Compound & System & Theory & Remark & Spin population summed over all O atoms [electrons] & Spin population summed over all Si atoms [electrons] & Spin population summed over all Y atoms [electrons] & Spin population summed over all Zr atoms [electrons] \\
\hline
m-ZrO2 & Y(Zr)-Si(Zr) associate, defect charge 0, electron spin 1/2, point symmetry ~C1 & HSE06 & a lower, rearranged state exists & 1.03 & 0.00 & 0.00 & -0.03 \\